- Li₄SiGeO₆ (space group Cm, #8): PW91 mean electron mass 0.58 m_e
- Mg₄ZnO₅ (space group Immm, #71): DFT-PBE mean electron mass 0.32 m_e